ilmenite-type NaNbO3(10-11) surface (No. 148), t_film = 4.5 Å / r²SCAN / electron affinity χ: 2.49 eV
rhombohedral ordered In0.5Ga0.5Se (No. 160), two-dimensional (2D) nanosheet, 3-layer / PBE+D3(BJ) (remark: doubtful) / electron affinity χ: 4.92 eV
orthorhombic ordered InSe0.5S0.5(100) surface (No. 31), t_film = 4.0 Å / PBEsol+D3 / electron affinity χ: 4.08 eV
trigonal ordered In0.5Ga0.5P(11-20) surface (No. 156), t_film = 6.0 Å / PBEsol / electron affinity χ: 4.51 eV
rhombohedral NaYS2(11-20) surface (No. 166), t_film = 7.9 Å / PBE / electron affinity χ: 2.55 eV
wurtzite ZnSe (P63mc), (11-20) surface, 4.0 Å film / r²SCAN / electron affinity χ: 3.03 eV [observed: ZnSe (F-43m): electron affinity = 4.09 eV (approximate value)]
monoclinic Sc4AlGaN6(010) surface (No. 12), t_film = 9.2 Å / r2SCAN+D3(BJ) / electron affinity χ: 2.17 eV
zinc-blende SnC (F-43m), (110) surface, 7.1 Å film, hydrogen-capped / PBEsol / electron affinity χ: 2.47 eV
tetragonal ordered CdS0.5Se0.5(110) surface (No. 123), t_film = 11.0 Å / revPBE / electron affinity χ: 4.83 eV
Al2SeS, neutral S vacancy in a sheet, 36-atom cell / LDA / electron affinity χ: 4.59 eV
SnSSe, sheet / PBE (remark: doubtful) / electron affinity χ: 5.24 eV
Ga2O3, (100) film, about 12 Å thick / HSE06@PBE / electron affinity χ: 4.13 eV
A-type Y2O3(0001) surface (No. 164), t_film = 11.8 Å / HSE06@PBE / electron affinity χ: 1.82 eV [observed: Y2O3 (Ia-3): electron affinity = 1.84 eV]
rock-salt ScN (Fm-3m), (110) surface, 12.7 Å film / LDA / electron affinity χ: 3.55 eV
triclinic PbC2O4 (No. 2), two-dimensional (2D) nanosheet, 2-layer / rev-vdW-DF2 / electron affinity χ: 3.03 eV
Ge (Cmcm), (001) surface, 19.8 Å film, hydrogen-capped / r²SCAN / electron affinity χ: 3.84 eV